Calculated properties

gas-phase reaction Zr(NMe2)(OiPr)3 → Zr(NMe2)(OiPr)2 + OiPr; r2SCAN-D4//PBE0-D3(BJ) (remark: not checked against measurements); ΔH_diss(298 K) of the bond 454.7 kJ/mol
gaseous Al(OiPr)2, name: diisopropoxoaluminium; r2SCAN-D4//ωB97X-D3(BJ) (remark: not checked against measurements); vertical ionisation energy (VIE) 7.85 eV; AIE (cation rearranges) 6.54 eV; VEA 0.93 eV; AEA 1.40 eV; anion vertical detachment energy 1.80 eV
chromium atom replacing molybdenum in a free-standing 2H-MoTe2 monolayer; hybrid DFT (HSE06) (remark: may be a broken-symmetry spin state; such sites, shapes and spins missed their lab check); overall spin moment when the charge is +1 1 Bohr magnetons; overall spin moment when the charge is 0 0.0 Bohr magnetons; overall spin moment when the charge is -1 1 Bohr magnetons; overall spin moment when the charge is -2 2 Bohr magnetons
O-site N in amorphous In-Ga mixed oxide ([In]:[Ga] = 2:1), at an O site originally bonded to Ga at 1.92 Å, Ga at 1.93 Å, In at 2.12 Å, In at 2.17 Å; HISS (remark: a learned potential made the glass; not checked against measurements, and a related check on crystals missed; a single hole may be bound too weakly; one site in one model); Ec − ε(+1/0) 0.91 eV; Ec − ε(0/-1) 1.65 eV; ε(+1/0) − Ev 2.57 eV; ε(0/-1) − Ev 1.82 eV
the aqueous cleavage of the Si-Sn bond of SiH2(OH)-SnH3 (a cluster model of SiGeSn) by HF, 3 further explicit waters, etchant at 1 mol/L, associative path; PBE0-D3(BJ)/SMD//B3LYP-D4 (remark: this method missed its lab check); Gibbs energy change ΔG for forming the prereaction complex from the separated reactants at 25 °C 17.0 kJ/mol; ΔG for forming the first intermediate, an adduct, from the separate reactants at 25 °C 56.5 kJ/mol; relative free energy at 25 °C of the adduct formed as the second intermediate, with the sum of the isolated reactants set to zero 14.4 kJ/mol; Gibbs energy of the third activated complex (breaking of the Si-Sn bond and transfer of H) minus that of the separated reactants at 25 °C 39.7 kJ/mol; relative Gibbs energy of IM3 at 25 °C (bond broken, new group bound to the center, separated reactants = 0) 15.2 kJ/mol; ΔG‡ of TS4 (H transfer) measured from the separated reactants at 25 °C 25.8 kJ/mol
AlN(11-20) clean surface, reaction NH3(g) → NH2* + H* (dissociative adsorption; NH2 goes to the Al atom and H to the N atom) at two bonded surface atoms (bare Al and bare N), 1.07 nm² cell; transition-state theory on HSE06-D3(BJ)//r2SCAN+rVV10 (remark: r2SCAN+rVV10 missed its lab check on barriers); decadic logarithm of the rate per available site in 1/s, from the gas phase over the barrier, at 1 Torr and 1350 °C 4.8; decadic logarithm of the rate per available site in 1/s, from the gas phase over the barrier, at 1 Torr and 1600 °C 4.6; log10 k (s⁻¹) for barrier crossing from the adsorbed state, 1100 °C 9.0; log10 k (s⁻¹) for barrier crossing from the adsorbed state, 1350 °C 9.7; log10 k (s⁻¹) for barrier crossing from the adsorbed state, 1600 °C 10.3
orthorhombic-phase Hf0.5Zr0.5O2 with TiN(111) top and bottom electrodes and 5.6 O atoms added per nm², N atom (bonded to 5 Ti at 2.00 to 2.15 Å; 2.1 Å from the defect's centre; 1.1 Å into the electrode from the electrode's outer plane that the polarization points towards) (the lower in binding energy of 2 such) at a Ti vacancy (in the electrode's outer plane that the polarization points towards) in a stack; PBEsol ΔSCF on r2SCAN geometries (remark: atoms' shifts narrowly missed their lab check; one small model of the interface; the oxide has a head-to-head domain wall); defect-induced shift in the N 1s binding energy of the same atom -0.67 eV; N 1s binding-energy shift excluding final-state screening, vs. the same atom with no defect -0.58 eV; final-state component of the N 1s CLS vs. the same atom in the defect-free cell -0.09 eV
a free-standing (010) film of 4 cation layers cut from polar orthorhombic (Pca21) Hf0.5Zr0.5O2, polar axis c, Hf and Zr in alternate planes, in-plane lattice relaxed, with areas as cut, bare; one-shot HSE06 on r2SCAN+rVV10 orbitals and geometries (remark: this method missed its lab check; the k-mesh can miss a band edge); ionization energy from the bulk VBM averaged over both surfaces 8.62 eV